First-principles data

Q: What does rev-vdW-DF2 give for neutral antisite W on the Mo sublattice in W4Mo [I4/m] (supercell of 25 atoms)?
A: The density of states within about 0.4 eV of the Fermi level is 0.531 states/eV per atom.

Task: estimate the optB88-vdW result for Hf5TaFe4 [P4/mmm] (remark: doubtful: it includes the strain energy of another functional's geometry).
Answer: formation energy -0.25 eV/atom

Task: estimate the DFT-PBEsol result for Ir replacing Co in LaCo [P6_3/mmc] (site fraction 1/16).
Answer: lattice constant a 4.672 Å, lattice constant c 4.612 Å, mean distance from the doped site to its 2 nearest neighbours 2.388 Å and change in volume per atom 1.173 %

Q: What does DFT-PBEsol give for a (001) slab of zinc(II) oxide [Pbca] (t_film = 8.4 Å)?
A: The surface energy is 1.13 J/m2.

Q: What does DFT-HSE06 give for Se replacing Br in Cs2SCl4Br2 [I4/mmm] (site fraction 1/8) (remark: doubtful: the run may have ended in a false, metastable or unconverged electronic or spin state)?
A: The computed widest gap near the Fermi level is 2.118 eV and the computed gap between filled and empty levels is 0.000 eV.

Q: What does HSE03 give for the (11-20) surface of Cs5CuSb2 [R-3m] (6.3 Å film)?
A: The ionization potential is 1.52 eV.

Q: What does r2SCAN+SOC give for a (100) slab of SrAg2Al2 [I4/mmm] (t_film = 6.5 Å) (remark: doubtful: it includes the strain energy of another functional's geometry)?
A: The surface energy is 0.91 J/m2.

Task: estimate the MACE-MPA-0 (machine-learned potential) result for a neutral Co vacancy defect (5-fold site) in Y2Co3ZnGe4 [P-4m2] (30-atom supercell, referenced to the pure elements).
Answer: formation energy 0.54 eV

Q: What does HISS+SOC give for a (11-20) slab of ScAgTe2 [R3m] (t_film = 6.3 Å)?
A: The electron affinity is 3.94 eV.

Task: estimate the WC result for neutral antisite Sc on the La sublattice in La3Y3ScSe8 [R-3m] (supercell of 30 atoms).
Answer: density of states within about 0.4 eV of the Fermi level 0.545 states/eV per atom

Q: What does DFT-PBEsol give for Zn2SeO3 [Pn-3m]?
A: The density of states within about 0.4 eV of the Fermi level is 0.819 states/eV per atom.

Q: What does DFT-HSE06 give for a (100) film of Ir3Co (about 8 Å thick)?
A: The computed band gap is 0.00 eV.

Q: What does DFT-r2SCAN give for a neutral Au vacancy defect (site 3 of 3) in PtAu3 [Pmm2] (supercell of 32 atoms)?
A: The mean outward shift of the defect site's first shell of neighbours is -0.053 Å and the largest shift of a host atom is 0.132 Å.

Task: estimate the DFT-HSE06 result for a (11-20) slab of CuInSn [R-3m] (t_film = 4.5 Å).
Answer: work function 4.13 eV

Q: What does DFT-r2SCAN give for Au replacing Ag (next to 3 In and 6 Sr) in SrAgIn [P31m] (site fraction 1/9)?
A: The lattice constant a is 7.911 Å, the lattice constant c is 4.493 Å, the mean distance from the doped site to its 9 nearest neighbours is 3.192 Å and the change in volume per atom is -0.337 %.

Q: What does SCAN+rVV10 give for Mg3Y3PtSi2 [P-62m]?
A: The density of states within about 0.2 eV of the Fermi level is 0.364 states/eV per atom.

Task: estimate the DFT-PBEsol result for a (100) slab of melilite-type Be2Pr2GeO7 (t_film = 3.8 Å) (remark: not the ground state).
Answer: ionization potential 3.10 eV

Q: What does DFT-r2SCAN give for Hf5ZrN6 [P-6]?
A: The formation energy is -1.72 eV/atom.

Task: estimate the DFT-PBEsol result for Zr substituting for Er in ErPt2 [Fd-3m] (1 in 8) (remark: not the ground state; doubtful).
Answer: substitution energy 0.89 eV

Task: estimate the SCAN0 result for a neutral S-on-Pd antisite in PdSnS [P213] (24-atom cell).
Answer: computed widest gap near the Fermi level 1.194 eV and computed gap between filled and empty levels 1.194 eV

Task: estimate the r2SCAN+D3(BJ)-ATM result for a (100) slab of Zr2Zn3 [P4/mbm] (t_film = 12.9 Å).
Answer: density of states within about 0.2 eV of the Fermi level 0.511 states/eV per atom

Task: estimate the DFT-PBEsol result for Li2AlGaTe2Se2 [P1].
Answer: mean distance from Se to its 4 nearest neighbours 2.500 Å

Task: estimate the MVS result for a neutral vanadium vacancy defect in Ca2VIr3 [P6_3/mmc] (supercell of 36 atoms).
Answer: density of states within about 0.4 eV of the Fermi level 0.621 states/eV per atom

Task: estimate the DFT-PBEsol result for LaYSb [P4/nmm].
Answer: elastic constant C33 127.9 GPa, elastic constant C44 23.79 GPa, Poisson's ratio (Hill average) 0.278, longitudinal speed of sound in a polycrystal 4.008 km/s, transverse speed of sound in a polycrystal 2.223 km/s and elastic Debye temperature 237.2 K